First-principles data

Compound	Case	Theory	Remark	Result
amorphous In-Zn oxide (In:Zn = 5:1)	In atom (bonded to 6 O; 3.67 Å from the defect) at an O vacancy (charge +2; the missing O was bonded to 1 In and 2 Zn; nearest metals Zn at 2.0 Å, Zn at 2.1 Å, In at 2.3 Å, Zn at 3.2 Å and In at 3.6 Å)	HSE06 on r2SCAN geometries	such values missed their lab check, which had only other elements; a learned potential made the glass	quadrupole coupling C_Q of ¹¹⁵In 226 MHz
a-InGaZnO (In:Ga:Zn = 4:1:1)	In atom (bonded to 5 O; 2.96 Å from the defect) at interstitial H (charge -1; as H on metal; nearest metals Zn at 1.6 Å, In at 2.4 Å, Ga at 2.9 Å, In at 3.0 Å and In at 3.0 Å)	HSE06 on r2SCAN geometries	such values missed their lab check, which had only other elements; a learned potential made the glass; usually not the lowest form at this charge	quadrupole coupling C_Q of ¹¹⁵In 185 MHz
a-InGaZnO (In:Ga:Zn = 2:2:1)	In atom (bonded to 6 O; 2.71 Å from the defect) at interstitial H (charge +1; as a hydroxyl; nearest metals In at 2.7 Å, Zn at 2.9 Å, In at 3.0 Å, Zn at 3.0 Å and In at 3.0 Å)	HSE06 on r2SCAN geometries	such values missed their lab check, which had only other elements; a learned potential made the glass; includes a lasting rearrangement of the glass	quadrupole coupling C_Q of ¹¹⁵In -231 MHz
a-InGaZnO (In:Ga:Zn = 10:1:1)	In atom (bonded to 5 O; 3.66 Å from the defect) at an O vacancy (charge +2; the missing O was bonded to 2 In and 1 Zn; nearest metals In at 2.4 Å, Zn at 2.5 Å, In at 2.6 Å, In at 3.3 Å and In at 3.6 Å)	HSE06 on r2SCAN geometries	such values missed their lab check, which had only other elements; a learned potential made the glass; the structure isn't a minimum in HSE06; includes a lasting rearrangement of the glass	quadrupole coupling C_Q of ¹¹⁵In 103 MHz
amorphous In-Ga-Zn oxide (In:Ga:Zn = 5:1:3)	In atom (bonded to 5 O at 2.04 to 2.29 Å), defect-free, quenched sample 5	HSE06 on r2SCAN geometries	such values missed their lab check, which had only other elements; a learned potential made the glass	quadrupole coupling C_Q of ¹¹⁵In -269 MHz
amorphous In-Ga-Zn oxide (In:Ga:Zn = 1:1:2)	In atom (bonded to 6 O; 3.74 Å from the defect) at an O vacancy (charge 0; the missing O was bonded to 1 In, 1 Ga and 2 Zn; nearest metals Zn at 1.8 Å, In at 1.9 Å, Zn at 1.9 Å, Ga at 2.5 Å and Zn at 3.4 Å)	HSE06 on r2SCAN geometries	such values missed their lab check, which had only other elements; a learned potential made the glass	quadrupole coupling C_Q of ¹¹⁵In 168 MHz
a-In₂O₃	In atom (bonded to 6 O; to 7 O without the defect; 2.39 Å from the defect) at an O vacancy holding one H (charge +1; as H on metal; the missing O was bonded to 4 In; nearest metals In at 2.0 Å, In at 2.4 Å, In at 2.5 Å, In at 2.6 Å and In at 3.4 Å)	LAK on r2SCAN geometries	such values missed their lab check, which had only other elements; a learned potential made the glass	quadrupole coupling C_Q of ¹¹⁵In 168 MHz
amorphous In-Ga oxide (In:Ga = 2:1)	In atom (bonded to 6 O at 2.11 to 2.38 Å), defect-free, quenched sample 7	HSE06 on r2SCAN geometries	such values missed their lab check, which had only other elements; a learned potential made the glass	quadrupole coupling C_Q of ¹¹⁵In 290 MHz
In-Ga-O in the amorphous phase (In:Ga at. ratio 1:5)	In atom (with a share of the trapped electrons; neighbours O at 2.16, 2.19, 2.48 and 2.56 Å; nearest metal Ga at 2.61 Å; 1.82 Å from the defect) at an O vacancy with one H 3.2 Å away (charge -1; as H on metal; the missing O was bonded to 3 Ga; the metals nearest to the vacant site are Ga at 1.6 Å, In at 1.8 Å, Ga at 2.1 Å, Ga at 3.1 Å and Ga at 3.4 Å)	LAK on r2SCAN geometries	such values missed their lab check, which had only other elements; a learned potential made the glass; metals trap two of the electrons, and in HSE06 such forms are almost never as stable as charge +1; the sign means little, as η is near 1	quadrupole coupling C_Q of ¹¹⁵In 301 MHz; field-gradient asymmetry η 0.96
a-InGaZnO (In:Ga:Zn = 2:1:2)	In atom (bonded to 4 O and 1 H; to 5 O without the defect; 2.16 Å from the defect) at an O vacancy holding one H (charge +1; as H on metal; the missing O was bonded to 1 In, 1 Ga and 1 Zn; nearest metals Ga at 1.7 Å, In at 2.3 Å, Zn at 2.4 Å, In at 3.3 Å and Zn at 3.3 Å)	LAK on r2SCAN geometries	such values missed their lab check, which had only other elements; a learned potential made the glass	quadrupole coupling C_Q of ¹¹⁵In -275 MHz
a-InGaZnO (In:Ga:Zn = 5:1:6)	In atom (bonded to 6 O; 3.85 Å from the defect) at interstitial H (charge -1; as H on metal; nearest metals Zn at 1.6 Å, Zn at 1.9 Å, In at 2.0 Å, Zn at 2.2 Å and In at 3.4 Å)	HSE06 on r2SCAN geometries	such values missed their lab check, which had only other elements; a learned potential made the glass; usually not the lowest form at this charge	quadrupole coupling C_Q of ¹¹⁵In 164 MHz
amorphous In-Ga-Zn oxide (In:Ga:Zn = 1:2:1)	In atom (bonded to 5 O and 1 H; to 5 O without the defect; 2.00 Å from the defect) at an O vacancy holding one H (charge +1; as H on metal; the missing O was bonded to 1 In and 2 Ga; nearest metals Ga at 1.9 Å, In at 2.1 Å, Ga at 2.4 Å, Zn at 2.8 Å and In at 3.6 Å)	HSE06 on r2SCAN geometries	such values missed their lab check, which had only other elements; a learned potential made the glass	quadrupole coupling C_Q of ¹¹⁵In -336 MHz
amorphous In-Zn oxide (In:Zn = 1:1)	In atom (bonded to 6 O; to 5 O without the defect; 3.80 Å from the defect) at an O vacancy (charge 0; the missing O was bonded to 4 In; nearest metals In at 1.4 Å, In at 2.0 Å, In at 2.4 Å, In at 2.5 Å and Zn at 3.3 Å)	LAK on r2SCAN geometries	such values missed their lab check, which had only other elements; a learned potential made the glass; the sign means little, as η is near 1	quadrupole coupling C_Q of ¹¹⁵In 173 MHz
a-InGaZnO₄ cooled at a rate of 3 × 10¹² K/s	In atom (bonded to 6 O; 3.08 Å from the defect) at an O vacancy with one H 2.2 Å away (charge -1; as H on metal; the missing O was bonded to 1 In, 1 Ga and 2 Zn; the metals nearest to the vacant site are Ga at 1.7 Å, Zn at 1.8 Å, Zn at 2.3 Å, In at 2.4 Å and Zn at 2.9 Å)	r²SCAN	such values missed their lab check, which had only other elements; a learned potential made the glass; metals trap two of the electrons, and in HSE06 such forms are almost never as stable as charge +1	quadrupole coupling C_Q of ¹¹⁵In 101 MHz; field-gradient asymmetry η 0.74
In-Zn-O in the amorphous phase (In:Zn at. ratio 1:2)	In atom (bonded to 6 O at 2.08 to 2.31 Å), non-defective cell, melt-quench realization 5	r²SCAN	such values missed their lab check, which had only other elements; a learned potential made the glass	quadrupole coupling C_Q of ¹¹⁵In 197 MHz; field-gradient asymmetry η 0.54
amorphous In-Ga-Zn oxide (In:Ga:Zn = 3:1:1)	In atom (neighbours O at 2.09, 2.11, 2.12, 2.16, 2.19 and 2.29 Å; nearest metal Zn at 3.25 Å; 2.58 Å from the defect) at interstitial H (charge +1; as a hydroxyl; nearest metals In at 2.6 Å, In at 2.6 Å, In at 2.6 Å, Ga at 2.7 Å and In at 2.8 Å)	r²SCAN	such values missed their lab check, which had only other elements; a learned potential made the glass; includes a lasting rearrangement of the glass	quadrupole coupling C_Q of ¹¹⁵In -146 MHz; field-gradient asymmetry η 0.67
In-Zn-O in the amorphous phase (In:Zn at. ratio 2:1)	In atom (bonded to 5 O; to 6 O without the defect; 2.49 Å from the defect) at an O vacancy (charge 0; the missing O was bonded to 4 In; nearest metals In at 2.0 Å, In at 2.0 Å, In at 2.5 Å, In at 2.6 Å and In at 3.3 Å)	LAK on r2SCAN geometries	such values missed their lab check, which had only other elements; a learned potential made the glass; it may ionize in a larger cell; includes a lasting rearrangement of the glass	quadrupole coupling C_Q of ¹¹⁵In 276 MHz
amorphous In-Ga-Zn oxide (In:Ga:Zn = 1:4:1)	In atom (bonded to 6 O at 2.06 to 2.52 Å), defect-free, quenched sample 4	HSE06 on r2SCAN geometries	such values missed their lab check, which had only other elements; a learned potential made the glass	quadrupole coupling C_Q of ¹¹⁵In -173 MHz
amorphous In-Ga-Zn oxide (In:Ga:Zn = 3:2:1)	In atom (bonded to 6 O; 3.88 Å from the defect) at interstitial H (charge -1; as H on metal; nearest metals Ga at 1.6 Å, In at 2.3 Å, Zn at 2.7 Å, In at 2.8 Å and In at 3.3 Å)	HSE06 on r2SCAN geometries	such values missed their lab check, which had only other elements; a learned potential made the glass; usually not the lowest form at this charge	quadrupole coupling C_Q of ¹¹⁵In -309 MHz
amorphous In-Ga-Zn oxide (In:Ga:Zn = 2:3:1)	In atom (bonded to 6 O; 3.24 Å from the defect) at interstitial H (charge -1; as H on metal; nearest metals Ga at 1.5 Å, Ga at 2.5 Å, Ga at 2.7 Å, In at 2.9 Å and In at 3.2 Å)	HSE06 on r2SCAN geometries	such values missed their lab check, which had only other elements; a learned potential made the glass; usually not the lowest form at this charge; the sign means little, as η is near 1	quadrupole coupling C_Q of ¹¹⁵In -121 MHz
In-Ga-O in the amorphous phase (In:Ga at. ratio 1:1)	In atom (bonded to 5 O at 2.08 to 2.22 Å), non-defective cell, melt-quench realization 6	r²SCAN	such values missed their lab check, which had only other elements; a learned potential made the glass	quadrupole coupling C_Q of ¹¹⁵In -114 MHz; field-gradient asymmetry η 0.15
In-Ga-O in the amorphous phase (In:Ga at. ratio 3:1)	In atom (bonded to 5 O at 2.01 to 2.24 Å), non-defective cell, melt-quench realization 7	r²SCAN	such values missed their lab check, which had only other elements; a learned potential made the glass; the sign means little, as η is near 1	quadrupole coupling C_Q of ¹¹⁵In 265 MHz; field-gradient asymmetry η 0.98
a-InGaZnO (In:Ga:Zn = 2:1:3)	In atom (bonded to 5 O; 3.70 Å from the defect) at interstitial H (charge -1; as H on metal; nearest metals Zn at 1.7 Å, Zn at 1.8 Å, Zn at 1.9 Å, Ga at 3.5 Å and In at 3.5 Å)	LAK on r2SCAN geometries	such values missed their lab check, which had only other elements; a learned potential made the glass; usually not the lowest form at this charge; includes a lasting rearrangement of the glass	quadrupole coupling C_Q of ¹¹⁵In 299 MHz
a-InGaZnO (In:Ga:Zn = 2:1:1)	In atom (bonded to 6 O at 2.14 to 2.28 Å), non-defective cell, melt-quench realization 8	HSE06 on r2SCAN geometries	such values missed their lab check, which had only other elements; a learned potential made the glass	quadrupole coupling C_Q of ¹¹⁵In -147 MHz
In-Zn-O in the amorphous phase (In:Zn at. ratio 1:3)	In atom (bonded to 6 O; 4.00 Å from the defect) at an O vacancy holding two H (charge 0; as two H on metals; the missing O was bonded to 3 In and 1 Zn; nearest metals In at 1.7 Å, Zn at 2.3 Å, In at 2.4 Å, In at 2.7 Å and In at 3.6 Å)	HSE06 on r2SCAN geometries	such values missed their lab check, which had only other elements; a learned potential made the glass	quadrupole coupling C_Q of ¹¹⁵In 97 MHz
In-Ga-O in the amorphous phase (In:Ga at. ratio 1:2)	In atom (bonded to 6 O; 2.82 Å from the defect) at interstitial H (charge +1; as a hydroxyl; nearest metals Ga at 2.4 Å, In at 2.8 Å, Ga at 2.8 Å, In at 3.0 Å and Ga at 3.1 Å)	r²SCAN	such values missed their lab check, which had only other elements; a learned potential made the glass	quadrupole coupling C_Q of ¹¹⁵In 190 MHz; field-gradient asymmetry η 0.81